Computed values

According to HSE06-D3//r²SCAN+rVV10, HF adsorbed on fluorinated MgO(111), with 13.1 bridging F per nm² (coverage 1.09 per nm², intact) (remark: not checked against measurements) has an E_ads (negative for stable adsorption) of -0.16 eV. According to r2SCAN, a Ga atom (bonded to 4 O; 3.21 Å from the defect) at interstitial H (charge -1; as H on metal; nearest metals Ga at 1.5 Å, Ga at 3.0 Å, In at 3.0 Å, Ga at 3.1 Å and Ga at 3.2 Å) in amorphous In-Ga oxide (In:Ga = 3:1) (remark: not checked against measurements; a learned potential made the glass; usually not the lowest form at this charge; without the cell's charged background, about 0.2 eV higher per unit of positive charge; with the core hole its sign may differ) has an initial-state Ga 1s binding energy relative to the average for gallium in the defect-free film of -0.27 eV and an initial-state ΔBE(Ga 1s) vs. the same atom without the defect of -0.07 eV. According to ωB97M-V without VV10//ωB97X-D3(BJ), gaseous WO2(NEtMe)2 (name: bis(ethylmethylamido)dioxotungsten) (remark: not checked against measurements) has an average static electronic dipole polarizability of 20.7 Å^3. According to r²SCAN+rVV10, the etch step (*Ge)2(*GeH)SiH + F2(g) → (*Ge)2SiHF + *GeHF (F2 breaking the Si-Ge dimer bond; Ge in place of three of the site's Si neighbours) on Si(100)-(2×1), with one H on each dimer atom (1.18 nm² cell) has a difference in zero-point vibrational energy between the product and the separated reactants of 0.08 eV.